Computed values

Crystal; Symmetry; Case; Functional; Remark; Result
TaW; #65; -; PW91; -; "DOS near E_F (about ±0.2 eV) 0.699 states/eV per atom; mean Fermi speed 6.707 10⁵ m/s"
ZrN; -; (10-10) film, about 11 Å thick, with As for the outermost N; WC; doubtful; DOS near E_F (about ±0.2 eV) 0.403 states/eV per atom
HfTiN; Cmmm; -; DFT-LDA; -; DOS near E_F (about ±0.2 eV) 0.457 states/eV per atom
Fe2CoNi; P4/mmm; (110) surface, 8.1 Å film; DFT (PBE); -; "DOS near E_F (about ±0.2 eV) 0.726 states/eV per atom; spin polarization P close to the Fermi level -62.92 %; maximum atom-resolved spin moment 2.974 μ_B"
AuO₂; -; (001)-oriented film, thickness: approx. 7 Å; revPBE; -; DOS near E_F (about ±0.2 eV) 1.277 states/eV per atom
IrAl₃; #194; (112̄0)-oriented surface, thickness t = 10.7 Å; DFT (PBEsol); -; DOS near E_F (about ±0.2 eV) 0.238 states/eV per atom
HfZrC2; P4/mmm; -; PW91; -; DOS near E_F (about ±0.2 eV) 0.140 states/eV per atom
NiO; Fm-3m; (001) surface, 6.1 Å film; PBEsol+U; doubtful; DOS near E_F (about ±0.2 eV) 0.698 states/eV per atom
ZrVSi₂; #31; -; WC; -; DOS near E_F (about ±0.2 eV) 0.653 states/eV per atom
MnNiAlSi; #216; (110)-oriented surface, thickness t = 8.0 Å; DFT (PBE); -; "DOS near E_F (about ±0.2 eV) 0.394 states/eV per atom; spin polarization P close to the Fermi level 4.05 %; maximum atom-resolved spin moment 3.042 μ_B"
SnSiS2Te2; Pm; sheet, 1 layer; r2SCAN+rVV10; -; DOS near E_F (about ±0.2 eV) 0.294 states/eV per atom
α-ThSi2-type LaSi2; I41/amd; (100) surface, 6.4 Å film; DFT (PBEsol); -; DOS near E_F (about ±0.2 eV) 0.649 states/eV per atom
rock salt LaTe; -; (001)-oriented surface, thickness t = 16.2 Å; RPBE; -; DOS near E_F (about ±0.2 eV) 0.571 states/eV per atom
Au₂Cu; #164; -; DFT-LDA; -; "DOS near E_F (about ±0.2 eV) 0.279 states/eV per atom; mean Fermi speed 11.55 10⁵ m/s"
PdAuSn8; C222; (010) surface, 5.8 Å film; DFT (PBEsol); doubtful; DOS near E_F (about ±0.2 eV) 0.208 states/eV per atom
Ca; -; (110)-oriented film, thickness: approx. 10 Å; DFT (r2SCAN); -; DOS near E_F (about ±0.2 eV) 1.234 states/eV per atom